[DFT (r2SCAN)] In₄SbPBi₂ in I4̄, +3% biaxial strain in the (001) plane: lowest optical phonon at the zone centre (negative if imaginary) = 35.16 cm⁻¹
[PBEsol+D3] Cd₅In₂S₈ (cadmium indium sulfide) in I4̄m2: mean electron mass = 0.15 m_e
[MACE-MPA-0 (machine-learned potential)] FeCo₂PdN (iron cobalt palladium nitride) in P4/mmm, +2.25% shear strain between [110] and [001]: lowest optical phonon at the zone centre (negative if imaginary) = 84.94 cm⁻¹
[DFT (PBEsol)] NaGaIn₂Br₆ (sodium gallium indium bromide) in R3̄: lowest optical phonon at the zone centre (negative if imaginary) = 42.43 cm⁻¹, mean electronic relative permittivity = 4.774, long-wavelength refractive index (mean over directions) = 2.185